First-principles data

Within DFT-HSE06, a Si dangling bond (backed by one Ge, one O and one Si) near the interface of HfO2/SiO2 on Si0.75Ge0.25(001) strained to Si (0.6 Å into the Si0.75Ge0.25 from interface 1, the upper (001) face of Si0.75Ge0.25 against SiO2, total charge 0, reaction: among the atoms of Si-Cl + H2O, a step that breaks Si-Cl and O-H and forms Si-O, Hf-Cl and O-H) (remark: one path at one site in one model; not checked against measurements) is found to have an energy of the reaction's starting structure, taking the isolated uncharged passivated site plus H$_{2}$O in vacuum as zero of 0.35 eV and a ΔE of the final state (reference: passivated site alone at q = 0 and free H$_{2}$O) of -1.74 eV.

Within DFT-r2SCAN, a Si dangling bond (backed by three Si, a centre of the Pb family) near the interface of structural model 2 of the Si(001)/SiO$_{2}$ interface (1.2 Å into the Si from interface 2, total charge 0, reaction: Si-H + H2O → Si-OH + H2) (remark: one path at one site in one model; not checked against measurements) is found to have an energy of the reaction's starting structure, taking the isolated uncharged passivated site plus H$_{2}$O in vacuum as zero of 0.34 eV and a ΔE of the final state (reference: passivated site alone at q = 0 and free H$_{2}$O) of 0.02 eV.

a near-interface dangling-bond defect on a Si atom bonded to three other Si atoms, in HfO$_{2}$/SiO$_{2}$ on (001) silicon (0.6 Å into the Si from interface 4, the lower (001) face of Si against SiO2, total charge 0, reaction: Si-H + H2O → Si-OH + H2) was studied in r²SCAN+rVV10 (remark: one path at one site in one model; an end point may not be fully relaxed; the path dips below its start; not checked against measurements), where its energy of the reaction's starting structure, taking the isolated uncharged passivated site plus H$_{2}$O in vacuum as zero equals 0.01 eV.

a threefold-coordinated C atom on a top-layer Si site (three C neighbors, one dangling bond) near the polar 4H-SiC/SiO$_{2}$ interface in model 4 (0.9 Å into the 4H-SiC from interface 1, the Si face, (0001), of 4H-SiC against SiO2, total charge 0, reaction: C-H + H2O → C-OH + H2) was studied in RPBE (remark: one path at one site in one model; not checked against measurements), where its energy of the reaction's starting structure, taking the isolated uncharged passivated site plus H$_{2}$O in vacuum as zero equals 0.81 eV and its E(TS) w.r.t. isolated passivated site (q = 0) + gas-phase H$_{2}$O equals 5.21 eV.

Within RPBE, a Si dangling bond (backed by three O) near the interface of SiO2 on Si0.75Ge0.25(001) strained to Si (3.6 Å into the amorphous SiO2 from interface 2, total charge 0, reaction: Si-H + H2O → Si-OH + H2) (remark: one path at one site in one model; not checked against measurements) is found to have an energy of the reaction's starting structure, taking the isolated uncharged passivated site plus H$_{2}$O in vacuum as zero of 0.27 eV and an E(TS) w.r.t. isolated passivated site (q = 0) + gas-phase H$_{2}$O of 1.67 eV.

three-coordinated Si defect (2 × N, 1 × O neighbors) near the interface of Si(001) with Si$_{2}$N$_{2}$O (3.4 Å into the amorphous Si2N2O from interface 2, total charge 0, reaction: Si-F + H2O → Si-OH + HF) was studied in HISS (remark: one path at one site in one model; not checked against measurements), where its energy of the reaction's starting structure, taking the isolated uncharged passivated site plus H$_{2}$O in vacuum as zero equals 0.47 eV and its E(TS) w.r.t. isolated passivated site (q = 0) + gas-phase H$_{2}$O equals 2.10 eV.

a Si dangling bond (backed by two N and one O) near the interface of Si4O5N2 on Si(001) (4.1 Å into the amorphous Si4O5N2 from interface 1, total charge 0, reaction: Si-Cl + H2O → Si-OH + HCl) was studied in r²SCAN+rVV10 (remark: one path at one site in one model; an end point may not be fully relaxed; the path dips below its start; not checked against measurements), where its energy of the reaction's starting structure, taking the isolated uncharged passivated site plus H$_{2}$O in vacuum as zero equals -0.46 eV.